Calculated properties

SCAN gives tetragonal NaHS (I4mm, No. 107) a calculated electronic band gap of 3.3 eV.
HSE06 predicts that orthorhombic InAl₄SbAs₄ (Imm2, No. 44) ((001) plane strained biaxially by +1.5%) has a calculated electronic band gap of 1.6 eV.
GW (G0W0@HSE06) predicts that HfSiO4 (P63mc) (on the lattice of TiSiO4) has a calculated electronic band gap of 7.7 eV. When unstrained HfSiO4 (amorphous) is measured, the band gap is 6.0 eV.
DSH gives trigonal SrBe₂P₂ (P-3m1, No. 164) a calculated electronic band gap of 1.4 eV.